Within r²SCAN, Zr substituting for Al at the Σ5 (210)[001] symmetric tilt grain boundary in CsCl-type NiAl (most stable site, one solute atom per 0.73 nm²) is found to have a shortest Zr-Ni distance from the solute of 2.56 Å, a shortest Zr-Al distance from the solute of 2.93 Å, a Bader charge of the Zr solute of 1.47 e and a Voronoi volume of the Zr solute of 15.0 Å³.